Simulation summary

crystal, case, functional, remark, result
bare W(110), "tetraisopropoxohafnium adsorbed on a full inhibitor layer of aniline (bound by aniline → C6H6N* + ½ H2; 2.0 per nm²), 1.48 nm² cell", transition-state theory on r²SCAN+rVV10, not checked against measurements; with estimated vibrations, Arrhenius activation energy of molecular desorption (250 °C) 2.19 eV; log10 of the prefactor of molecular desorption in s⁻¹ (250 °C) 23.3; log10 of the rate constant of molecular desorption in s⁻¹ (150 °C) -2.8; log10 of the rate constant of molecular desorption in s⁻¹ (250 °C) 2.2; log10 of the rate constant of molecular desorption in s⁻¹ (350 °C) 5.6
TiNI3(a) → TiI3(a) + N(a) step on the TiN(100) slab with a terminating layer of N and Ti atoms, -, rev-vdW-DF2, this method missed its lab check, activation barrier from the adsorbed reactant 2.98 eV
decomposition of SiI2N(CH3)2* into N(CH3)2* + SiI2* on the Si-terminated (021) facet of TiSi2 in the C49 structure (cell axes a < c < b), -, harmonic transition-state theory on r²SCAN+rVV10//rev-vdW-DF2, the same calculation in rev-vdW-DF2 missed its lab check on barriers; an adsorbate has partly split; the saddle has no imaginary mode on a rigid slab; further bonds break past the saddle, "log10 of the backward rate constant in s⁻¹ (300 °C, per site at unit coverages) 7.3"
elementary step cyclo[C(CH2CH3)(SiH)CHCHCHCH]* ⟶ cyclo[C(CH2CH3)(Si)CHCHCHCH]* + H* on the Ru/Si-terminated (110) facet of RuSi in the CsCl structure, -, harmonic transition-state theory on RPBE//rev-vdW-DF2, -, "log10 of the forward rate constant in s⁻¹ (200 °C) 6.8; log10 of the forward rate constant in s⁻¹ (300 °C) 8.0; log10 of the forward rate constant in s⁻¹ (400 °C) 8.8; log10 of the backward rate constant in s⁻¹ (300 °C, per site at unit coverages) 10.4"
CH3CH(CH3)CH3_ads on ruthenium (10-11), -, optB88-vdW//rev-vdW-DF2, the same calculation in rev-vdW-DF2 missed its lab check, adsorption energy (negative if bound) -0.64 eV; formation energy (against CH4(g) and H2(g)) 1.26 eV
otherwise hydrogen-passivated Si0.25Ge0.75(001)-2×1 surface, "band of the symmetric Si-H stretch of SiH3 bonded to Si (2 modes per cell) at the reacting site after the step Si2H6(g) → SiH3* + SiH3* (at the two atoms of one dimer (bare Si and bare Si)), slab model with a cell area of 2.5 nm²", rev-vdW-DF2, not checked against measurements; the product may have lower forms, "infrared intensity (per cell, field normal to the surface) 37 km/mol"
zinc-blende Si0.5Ge0.5, "pair made of a phosphorus dopant on a germanium site and a gallium dopant on a silicon site (P_{Ge}–Ga_{Si}), atomically ordered alloy, global-minimum geometry for each charge state q", r2SCAN meta-GGA, not checked against measurements, lowest principal value of the elastic dipole (positive if it expands the crystal) (charge 0) -1.5 eV; middle principal value of the elastic dipole (positive if it expands the crystal) (charge 0) -1.5 eV; highest principal value of the elastic dipole (positive if it expands the crystal) (charge 0) -1.2 eV
non-crystalline InGaZnO4 formed by cooling at 270 kelvin per picosecond, "O atom (bonded to 1 In and 2 Ga; 3.27 Å from the defect) at an O vacancy (charge 0; the missing O was bonded to 2 In and 2 Zn; nearest metals Zn at 1.5 Å, Zn at 1.9 Å, In at 1.9 Å, In at 2.4 Å and Ga at 3.5 Å)", LAK on r²SCAN geometries, such values missed their lab check; a learned potential made the glass, quadrupole coupling C_Q of ¹⁷O 4.02 MHz
hydrogen-passivated Si(100)-2×1 surface with a single H on every dimer atom, "Cl atom (in Cl5Si2; bonded to Si; one of 5 alike) of the adsorbed product of the step Si-H* + Si2Cl6 → Si-Si(SiCl3)Cl2* + HCl (SiCl3 = trichlorosilyl), adsorbate coverage of 0.85 per nm²", r²SCAN+rVV10, the product may have lower forms, bond length Cl-Si 2.03 Å; height above the adsorbate-free surface's top heavy atom 5.6 Å
V_O in a-In-Ga-O (In:Ga = 3:1), "O site adjacent to 4 × In, average of 6 such sites", HSE06 hybrid DFT, "a learned potential made the glass; not checked against measurements; the RPA puts such levels lower in energy; leaves out sites that trap nothing; some of its traps are shallow in r2SCAN, and may ionise in a larger cell", "transition level below conduction band (+2/0, after any downhill hop at each charge) -0.31 eV"
gallium nitride (GaN), "S_{i} diffusion, path: the lowest for long-range travel within one plane, charge 0", DFT (PBEsol), a rival form or path lies close; not checked against measurements, lowest principal value of the saddle's elastic dipole less the ground state's orientation average (positive if it expands the crystal) -4.6 eV; middle principal value of the saddle's elastic dipole less the ground state's orientation average (positive if it expands the crystal) -3.1 eV; highest principal value of the saddle's elastic dipole less the ground state's orientation average (positive if it expands the crystal) 5.8 eV
"single Au atom on a freestanding h-BN sheet, one layer thick, with one N atom removed", "adsorbed from above, 71-atom sheet supercell", r²SCAN+rVV10, -, highest filled level relative to the vacuum (on the atom's side) -4.68 eV; lowest empty level relative to the vacuum (on the atom's side) -2.06 eV